Task: estimate the PBEsol result for the fcc Cu Σ9 (221)[1-10] symmetric tilt GB (tension ⊥ GB, T = 0 K, fixed lateral cell, 40-site bicrystal, min. width 2.5 Å, GB–GB distance 12 Å, E_cut 450 eV, ε vs. clean bicrystal length, tension > 0) (remark: not fully relaxed).
Answer: normal stress σ at a strain of 21% 11.7 GPa